Simulation summary

4H-silicon carbide, defect pair of an interstitial fluorine atom and a silicon vacancy defect, 4H, q = -2, Cs symmetry by RPBE at r2SCAN's lattice -> bond length F-C (at the defect) 1.435 Å